| formula | symmetry | method | result |
|---|---|---|---|
| V2Rh3Pt3 | P-6m2, hexagonal | DFT (r2SCAN) | bulk modulus B 264 GPa |
| La2YScBi4 | P2/m | r2SCAN+rVV10 | main component V_zz of the EFG tensor at Y -0.28 ×10²¹ V/m²; yttrium electric field gradient (EFG) asymmetry parameter 0.47; main component V_zz of the EFG tensor at Sc 0.09 ×10²¹ V/m²; scandium electric field gradient (EFG) asymmetry parameter 0.99; Sc NQCC (absolute value) 0.480 MHz; maximum scandium nuclear quadrupole resonance (NQR) frequency 0.092 MHz |
| Hf2InAl | P4/mmm | DFT (r2SCAN) | interband ε_2 averaged over 800–2500 nm 29 |
| FeSn2F11 | Ibam, orthorhombic | r2SCAN+U shifted to the HSE06 gap | n_a(589 nm) 1.53; refractive index at 589 nm for light polarized along b 1.57; refractive index n_c at 589 nm 1.54 |
| Ni6Ga8Si | R-3, rhombohedral | DFT (r2SCAN) | reflectivity (450 nm) 48 %; reflectivity (550 nm) 50 %; reflectivity (633 nm) 49 %; reflectivity (650 nm) 48 % |
| V3MnIr4 | Cmmm, orthorhombic | DFT (r2SCAN) | saturation magnetic polarisation J_s 0.053 T; spin polarisation at the Fermi level -21 % |
| Tm(NO3)3 | P21/c, monoclinic | r2SCAN+rVV10 shifted to the HSE06 gap | refractive index at 589 nm for light polarized along b 1.68; n (λ = 589 nm, E at 36° to a) 1.70; refractive index (589 nm, 39° from c) 1.81 |
| Cs2ZnTiSe4 | Fddd, orthorhombic | r2SCAN+rVV10 | electron effective mass along [100] 1.2 mₑ; electron mass parallel to the c-axis 3.9 mₑ; electron effective mass along b 5.8 mₑ |